Computed values

We ran MACE-MPA-0 (machine-learned potential) on MoNb₄ in I4/m and found that its lowest optical phonon at the zone centre (negative if imaginary) is 146.0 cm⁻¹. When a cobalt dopant on a silicon site (Co(Si)) (site 4 of 5) in silicon carbide (SiC) in P3m1 (1 out of 20) is calculated with r2SCAN+rVV10, the substitution energy is 3.93 eV. When Au5Ag3In6Sn2 in Pmm2 is calculated with r²SCAN, the lattice constant a is 3.682 Å, the lattice constant b is 8.775 Å and the lattice constant c is 10.54 Å. We ran DFT-LDA on a (001) film of NiAu2 (about 13 Å thick, with Pd for the outermost Au) and found that its work function is 5.11 eV. We ran r²SCAN on a (101) slab of PtFeHf₄ in P4/mcc (thickness t = 8.3 Å) and found that its surface energy is 2.00 J/m². We ran BEEF-vdW on a (110) slab of PdPtTe₄ in C2/m (thickness t = 11.9 Å) and found that its work function is 4.95 eV. When a thin (101)-oriented layer of Al₄Rh₅Zr (around 9 Å in thickness, indices relative to the ordered structure's axes, outermost Al exchanged for Mg) is calculated with GGA-PBEsol, the work function is 3.78 eV. When the (101) surface of Ruddlesden-Popper Sr3Fe2O6 in I4/mmm (7.5 Å film) is calculated with r²SCAN (remark: not the ground state), the calculated band gap is 0.53 eV. When a 2D sheet of beryllium selenide (BeSe) is calculated with vdW-DF-cx, the ionization potential is 5.87 eV. We ran r²SCAN on a chromium dopant on a tungsten site (Cr(W)) in Al₅W in P6₃22 (1 out of 6) and found that its density of states within about 0.4 eV of the Fermi level is 0.191 states/eV per atom. We ran PET-OMat-S (machine-learned potential) on Ga₂Co₃ in P4/mmm and found that its bulk modulus is 172 GPa. When Al₅InSc₆ in Immm is calculated with r²SCAN, the density of states within about 0.4 eV of the Fermi level is 0.500 states/eV per atom. When a platinum dopant on an iron site (Pt(Fe)) in diiron boride (Fe₂B) in I4/mcm (1 out of 16) is calculated with GGA-PBEsol, the density of states within about 0.4 eV of the Fermi level is 0.811 states/eV per atom, the spin polarisation near the Fermi level is -11.43 %, the net spin moment of the cell is 25.95 μB and the largest spin moment on one atom is 1.908 μB. We ran MACE-MPA-0 (machine-learned potential) on a silicon dopant on a germanium site (Si(Ge)) in GaMo₄GeC₂ in P6̄m2 (1 out of 4) and found that its substitution energy is -0.34 eV. When a neutral iridium vacancy defect (Vac(Ir)) in Ir₂MgO₆ in P4₂/mnm (pure-element reservoirs, 36-atom supercell) is calculated with HSE (remark: doubtful: it includes the strain energy of another functional's geometry), the defect formation energy is 6.79 eV. When a sulfur dopant on a bromine site (S(Br)) in Sr₃AsClBr₂ in P4/mmm (1 out of 8) is calculated with GGA-PBEsol, the substitution energy is 1.52 eV. When the (010) surface of HfCrSi in Pnma (5.1 Å film) is calculated with GGA-PBEsol (remark: doubtful), the work function is 3.91 eV. We ran N12 on CuIn4 in C2/m and found that its density of states within about 0.4 eV of the Fermi level is 0.401 states/eV per atom. We ran r²SCAN on a (110) slab of AlCuIrTi in F4̄3m (thickness t = 8.5 Å) and found that its surface energy is 1.89 J/m². When Ni₂PtRu in P4/mmm is calculated with HSE, the density of states within about 0.2 eV of the Fermi level is 0.516 states/eV per atom. When the (001) surface of CaRu4Sn6 in I-42m (4.9 Å film) is calculated with DFT-LDA (remark: doubtful: it includes the strain energy of another functional's geometry), the surface energy is 1.65 J/m². When a (101̄0) slab of CuAu₂Sr in R3̄m (thickness t = 3.8 Å) is calculated with r2SCAN+SOC (remark: doubtful), the density of states within about 0.2 eV of the Fermi level is 0.573 states/eV per atom. We ran r2SCAN+SOC on a neutral strontium vacancy defect (Vac(Sr)) (site 2 of 2) in Nb₂HfSr₃O₉ in P4/mmm (pure-element reservoirs, 30-atom supercell) (remark: doubtful: it includes the strain energy of another functional's geometry) and found that its defect formation energy is 2.65 eV. We ran vdW-DF-cx on Ti5VIr6 in Immm and found that its density of states within about 0.4 eV of the Fermi level is 0.675 states/eV per atom.